Simulation summary

Q: What does RPBE give for Sc impurity at the fcc Cu Σ9 (221)[11̄0] symmetric tilt GB (1.3 at/nm² of solute) (remark: the same calculation in r2SCAN missed its lab check)?
A: The segregation energy from its most stable site in bulk Cu (negative if bound) (most stable site) is -0.51 eV.